Computed values

At the DFT-r2SCAN level, the substitutional-interstitial W-B pair (W on the Cu site) in Cu [Fm-3m] (108-site cell, d_pair = 2.28 Å, 3 host neighbors in common, CN(B–Cu) = 6) (remark: not checked against measurements; the lone B has another site of nearly the same energy) shows a binding energy (positive if they attract) of 0.515 eV.